Relaxed structures from a DFT study of the reaction GeCl3* → GeCl2* + Cl* (decomposition of an adsorbed fragment; the group's Cl moves to a surface Ge atom that is two bonds from its site, and its Ge atom bonds to a surface Ge atom that is two bonds from its site) at the two atoms of one dimer (Ge-GeCl3 and Ge-Cl) on otherwise clean Ge(001)-2×1

They can include metastable forms and reference structures, such as a clean host or a free molecule. Learned potentials proposed many of the starting structures, and made any amorphous part.

A slab (Cl4Ge113H32), relaxed in r2SCAN+rVV10 with the first 64 atoms held:
149
Lattice="16.001 0 0 0 16.001 0 0 0 25" pbc="T T F"
H 2 0.829 6
H 6 0.829 6
H 10.001 0.829 6
H 14.001 0.829 6
H 2 3.171 6
H 6 3.171 6
H 10.001 3.171 6
H 14.001 3.171 6
H 2 4.829 6
H 6 4.829 6
H 10.001 4.829 6
H 14.001 4.829 6
H 2 7.171 6
H 6 7.171 6
H 10.001 7.171 6
H 14.001 7.171 6
H 2 8.83 6
H 6 8.83 6
H 10.001 8.83 6
H 14.001 8.83 6
H 2 11.172 6
H 6 11.172 6
H 10.001 11.172 6
H 14.001 11.172 6
H 2 12.83 6
H 6 12.83 6
H 10.001 12.83 6
H 14.001 12.83 6
H 2 15.172 6
H 6 15.172 6
H 10.001 15.172 6
H 14.001 15.172 6
Ge 2 2 7
Ge 6 2 7
Ge 10.001 2 7
Ge 14.001 2 7
Ge 2 6 7
Ge 6 6 7
Ge 10.001 6 7
Ge 14.001 6 7
Ge 2 10.001 7
Ge 6 10.001 7
Ge 10.001 10.001 7
Ge 14.001 10.001 7
Ge 2 14.001 7
Ge 6 14.001 7
Ge 10.001 14.001 7
Ge 14.001 14.001 7
Ge 0 2 8.414
Ge 4 2 8.414
Ge 8.001 2 8.414
Ge 12.001 2 8.414
Ge 0 6 8.414
Ge 4 6 8.414
Ge 8.001 6 8.414
Ge 12.001 6 8.414
Ge 0 10.001 8.414
Ge 4 10.001 8.414
Ge 8.001 10.001 8.414
Ge 12.001 10.001 8.414
Ge 0 14.001 8.414
Ge 4 14.001 8.414
Ge 8.001 14.001 8.414
Ge 12.001 14.001 8.414
Ge 7.938 -0.002 9.833
Ge 15.938 0.002 9.821
Ge 4.06 4.003 9.83
Ge 7.981 3.999 9.828
Ge 12.042 4.006 9.841
Ge 15.98 4.001 9.828
Ge 4.009 7.993 9.818
Ge 7.953 7.998 9.82
Ge 12.038 7.986 9.806
Ge 15.952 7.996 9.818
Ge 4.054 12.009 9.816
Ge 7.981 12.005 9.817
Ge 12.07 12.013 9.808
Ge 15.998 12.005 9.82
Ge 4.019 15.998 9.835
Ge 11.998 15.996 9.836
Ge 1.966 0.004 11.146
Ge 2.026 4.007 11.149
Ge 10.003 7.965 11.114
Ge 10.037 12.026 11.108
Ge 10.003 4.012 11.181
Ge 1.973 8.005 11.15
Ge 2.034 12.006 11.15
Ge 9.954 15.977 11.183
Ge 13.967 0.01 11.322
Ge 6.032 4 11.343
Ge 14.02 4.005 11.338
Ge 5.972 7.991 11.306
Ge 13.989 7.982 11.316
Ge 6.016 12.022 11.312
Ge 14.035 12.006 11.31
Ge 5.98 15.99 11.355
Ge 10.111 9.997 12.393
Ge 1.996 2.005 12.534
Ge 1.992 6.006 12.542
Ge 2.027 10.006 12.539
Ge 1.988 14.008 12.54
Ge 9.991 1.993 12.557
Ge 9.986 6.019 12.581
Ge 9.931 13.964 12.578
Ge 5.968 10.002 12.72
Ge 14.066 9.998 12.744
Ge 5.991 2 12.809
Ge 13.999 2.001 12.799
Ge 5.981 6.012 12.805
Ge 13.989 5.997 12.808
Ge 6.007 13.988 12.837
Ge 14.014 14.006 12.768
Ge 8.16 10.007 13.795
Ge 11.965 9.993 14.005
Ge 0.087 1.876 14.133
Ge 3.899 2.133 14.138
Ge 3.899 5.879 14.141
Ge 11.881 5.88 14.126
Ge 0.08 6.143 14.141
Ge 0.111 9.872 14.125
Ge 3.933 10.14 14.142
Ge 3.898 13.869 14.137
Ge 11.911 13.99 14.079
Ge 0.076 14.138 14.137
Ge 8.079 1.859 14.154
Ge 11.913 2.147 14.15
Ge 8.049 6.067 14.204
Ge 8.083 14.062 14.238
Ge 3.002 -0.002 14.921
Ge 0.981 4.01 14.92
Ge 3.021 8.016 14.929
Ge 0.979 12.008 14.91
Ge 10.952 0.05 14.959
Ge 9.039 3.958 14.985
Ge 11.296 7.994 15.237
Ge 8.796 8.197 15.319
Ge 8.695 11.842 15.323
Ge 11.206 11.952 15.263
Ge 0.61 0.006 15.753
Ge 3.371 4.005 15.755
Ge 11.427 4.021 15.773
Ge 0.62 8.012 15.763
Ge 3.367 12.004 15.759
Ge 8.582 15.993 15.796
Ge 8.184 9.988 17.024
Cl 5.984 9.889 17.113
Cl 12.022 8.05 17.294
Cl 12.015 11.974 17.288
Cl 8.808 10.002 19.094

A slab (Cl4Ge113H34), relaxed in r2SCAN+rVV10 with the first 64 atoms held:
151
Lattice="16.001 0 0 0 16.001 0 0 0 25" pbc="T T F"
H 2 0.829 6
H 6 0.829 6
H 10.001 0.829 6
H 14.001 0.829 6
H 2 3.171 6
H 6 3.171 6
H 10.001 3.171 6
H 14.001 3.171 6
H 2 4.829 6
H 6 4.829 6
H 10.001 4.829 6
H 14.001 4.829 6
H 2 7.171 6
H 6 7.171 6
H 10.001 7.171 6
H 14.001 7.171 6
H 2 8.83 6
H 6 8.83 6
H 10.001 8.83 6
H 14.001 8.83 6
H 2 11.172 6
H 6 11.172 6
H 10.001 11.172 6
H 14.001 11.172 6
H 2 12.83 6
H 6 12.83 6
H 10.001 12.83 6
H 14.001 12.83 6
H 2 15.172 6
H 6 15.172 6
H 10.001 15.172 6
H 14.001 15.172 6
Ge 2 2 7
Ge 6 2 7
Ge 10.001 2 7
Ge 14.001 2 7
Ge 2 6 7
Ge 6 6 7
Ge 10.001 6 7
Ge 14.001 6 7
Ge 2 10.001 7
Ge 6 10.001 7
Ge 10.001 10.001 7
Ge 14.001 10.001 7
Ge 2 14.001 7
Ge 6 14.001 7
Ge 10.001 14.001 7
Ge 14.001 14.001 7
Ge 0 2 8.414
Ge 4 2 8.414
Ge 8.001 2 8.414
Ge 12.001 2 8.414
Ge 0 6 8.414
Ge 4 6 8.414
Ge 8.001 6 8.414
Ge 12.001 6 8.414
Ge 0 10.001 8.414
Ge 4 10.001 8.414
Ge 8.001 10.001 8.414
Ge 12.001 10.001 8.414
Ge 0 14.001 8.414
Ge 4 14.001 8.414
Ge 8.001 14.001 8.414
Ge 12.001 14.001 8.414
Ge 15.938 -0.001 9.823
Ge 4.051 4.003 9.827
Ge 7.974 4.003 9.825
Ge 12.03 4.006 9.842
Ge 15.972 3.999 9.832
Ge 4.017 7.994 9.821
Ge 7.961 7.997 9.823
Ge 12.047 7.987 9.802
Ge 15.961 7.998 9.815
Ge 4.043 12.008 9.813
Ge 7.974 12.003 9.811
Ge 12.059 12.015 9.814
Ge 15.981 12.006 9.826
Ge 4.019 15.996 9.837
Ge 7.96 15.999 9.834
Ge 12.012 15.994 9.835
Ge 1.966 0.003 11.15
Ge 10.017 7.966 11.109
Ge 2.024 12.003 11.148
Ge 10.016 12.036 11.111
Ge 2.021 4.005 11.151
Ge 9.986 4.018 11.181
Ge 1.98 8.003 11.152
Ge 9.979 15.984 11.186
Ge 13.975 -0.001 11.334
Ge 6.023 4.007 11.335
Ge 14.007 3.991 11.341
Ge 5.981 7.988 11.313
Ge 14 7.993 11.307
Ge 6.008 12.007 11.301
Ge 14.021 12.021 11.328
Ge 5.995 15.988 11.341
Ge 10.113 9.999 12.38
Ge 1.997 2.005 12.54
Ge 10.031 1.999 12.537
Ge 1.998 6.004 12.544
Ge 2.027 10.005 12.539
Ge 1.984 14.003 12.539
Ge 9.976 6.031 12.572
Ge 9.987 13.974 12.587
Ge 5.975 10.002 12.729
Ge 14.061 9.999 12.745
Ge 5.975 1.995 12.787
Ge 13.983 1.991 12.811
Ge 5.986 6.011 12.813
Ge 14.018 6.004 12.782
Ge 5.981 13.98 12.811
Ge 13.969 14.009 12.813
Ge 8.176 9.981 13.794
Ge 11.953 10.033 13.995
Ge 0.081 1.874 14.132
Ge 11.884 1.9 14.143
Ge 8.089 2.004 14.083
Ge 3.903 2.136 14.146
Ge 3.903 5.876 14.145
Ge 11.909 5.977 14.078
Ge 0.088 6.141 14.144
Ge 0.109 9.873 14.125
Ge 3.933 10.14 14.143
Ge 3.891 13.866 14.141
Ge 0.066 14.138 14.132
Ge 8.075 6.055 14.175
Ge 8.055 13.899 14.215
Ge 11.865 14.075 14.153
Ge 3.006 0.001 14.922
Ge 0.982 4.003 14.92
Ge 3.025 8.014 14.93
Ge 0.979 12.012 14.906
Ge 9.095 15.974 15.015
Ge 11.275 8.045 15.238
Ge 8.817 4.004 15.328
Ge 11.321 3.968 15.347
Ge 8.77 8.171 15.331
Ge 8.816 11.776 15.326
Ge 11.311 11.978 15.311
Ge 0.616 0.004 15.747
Ge 3.375 4.007 15.766
Ge 0.624 8.013 15.763
Ge 3.365 12 15.762
Ge 11.473 15.995 15.752
H 11.784 4.016 16.809
H 11.817 11.887 16.758
Ge 8.179 9.979 17.026
Cl 5.985 9.931 17.154
Cl 12.06 8.126 17.275
Cl 8.044 3.93 17.369
Cl 8.864 10.007 19.081

A slab (Cl4Ge113H32), relaxed in r2SCAN+rVV10 with the first 64 atoms held:
149
Lattice="16.001 0 0 0 16.001 0 0 0 25" pbc="T T F"
H 2 0.829 6
H 6 0.829 6
H 10.001 0.829 6
H 14.001 0.829 6
H 2 3.171 6
H 6 3.171 6
H 10.001 3.171 6
H 14.001 3.171 6
H 2 4.829 6
H 6 4.829 6
H 10.001 4.829 6
H 14.001 4.829 6
H 2 7.171 6
H 6 7.171 6
H 10.001 7.171 6
H 14.001 7.171 6
H 2 8.83 6
H 6 8.83 6
H 10.001 8.83 6
H 14.001 8.83 6
H 2 11.172 6
H 6 11.172 6
H 10.001 11.172 6
H 14.001 11.172 6
H 2 12.83 6
H 6 12.83 6
H 10.001 12.83 6
H 14.001 12.83 6
H 2 15.172 6
H 6 15.172 6
H 10.001 15.172 6
H 14.001 15.172 6
Ge 2 2 7
Ge 6 2 7
Ge 10.001 2 7
Ge 14.001 2 7
Ge 2 6 7
Ge 6 6 7
Ge 10.001 6 7
Ge 14.001 6 7
Ge 2 10.001 7
Ge 6 10.001 7
Ge 10.001 10.001 7
Ge 14.001 10.001 7
Ge 2 14.001 7
Ge 6 14.001 7
Ge 10.001 14.001 7
Ge 14.001 14.001 7
Ge 0 2 8.414
Ge 4 2 8.414
Ge 8.001 2 8.414
Ge 12.001 2 8.414
Ge 0 6 8.414
Ge 4 6 8.414
Ge 8.001 6 8.414
Ge 12.001 6 8.414
Ge 0 10.001 8.414
Ge 4 10.001 8.414
Ge 8.001 10.001 8.414
Ge 12.001 10.001 8.414
Ge 0 14.001 8.414
Ge 4 14.001 8.414
Ge 8.001 14.001 8.414
Ge 12.001 14.001 8.414
Ge 15.941 0 9.821
Ge 4.052 4.004 9.827
Ge 7.973 4.003 9.825
Ge 12.031 4.006 9.843
Ge 15.974 4 9.831
Ge 4.015 7.994 9.819
Ge 7.958 7.997 9.822
Ge 12.045 7.987 9.803
Ge 15.961 7.998 9.814
Ge 4.043 12.007 9.813
Ge 7.972 12.004 9.812
Ge 12.059 12.016 9.816
Ge 15.982 12.006 9.825
Ge 4.02 15.996 9.834
Ge 7.963 15.999 9.839
Ge 12.011 15.994 9.838
Ge 1.969 0.002 11.148
Ge 10.016 7.965 11.112
Ge 2.023 12.002 11.147
Ge 10.015 12.036 11.114
Ge 2.021 4.004 11.15
Ge 9.987 4.021 11.18
Ge 1.979 8.003 11.151
Ge 9.983 15.982 11.202
Ge 13.979 0 11.33
Ge 6.022 4.008 11.336
Ge 14.009 3.993 11.34
Ge 5.976 7.987 11.309
Ge 14 7.994 11.304
Ge 6.007 12.006 11.303
Ge 14.023 12.019 11.327
Ge 5.993 15.988 11.34
Ge 10.107 10.003 12.382
Ge 1.999 2.003 12.539
Ge 10.022 2.012 12.549
Ge 1.998 6.003 12.544
Ge 2.026 10.004 12.538
Ge 1.986 14.002 12.537
Ge 9.966 6.025 12.576
Ge 9.981 13.96 12.61
Ge 5.97 9.998 12.727
Ge 14.061 9.999 12.744
Ge 5.971 1.994 12.785
Ge 13.992 1.993 12.807
Ge 5.983 6.013 12.812
Ge 14.02 6.006 12.78
Ge 5.979 13.981 12.811
Ge 13.98 14.009 12.808
Ge 8.167 9.968 13.793
Ge 11.957 10.047 13.997
Ge 0.085 1.875 14.13
Ge 11.901 1.904 14.142
Ge 8.075 2.004 14.093
Ge 3.902 2.137 14.146
Ge 3.902 5.877 14.145
Ge 11.914 5.974 14.077
Ge 0.088 6.143 14.143
Ge 0.108 9.873 14.123
Ge 3.931 10.139 14.142
Ge 3.89 13.866 14.14
Ge 0.07 14.141 14.131
Ge 8.067 6.055 14.18
Ge 8.037 13.888 14.238
Ge 11.888 14.077 14.157
Ge 3.006 0.002 14.922
Ge 0.982 4.006 14.92
Ge 3.023 8.014 14.931
Ge 0.978 12.012 14.905
Ge 9.09 15.967 14.997
Ge 11.278 8.048 15.223
Ge 8.819 4.005 15.331
Ge 8.772 8.167 15.334
Ge 8.824 11.764 15.323
Ge 11.34 3.971 15.379
Ge 11.333 11.983 15.352
Ge 0.615 0.005 15.748
Ge 11.47 15.998 15.731
Ge 3.374 4.008 15.765
Ge 0.622 8.015 15.763
Ge 3.364 12 15.761
Ge 8.174 9.973 17.025
Cl 5.978 9.913 17.14
Cl 12.066 8.122 17.26
Cl 8.008 3.935 17.358
Cl 8.843 9.987 19.084
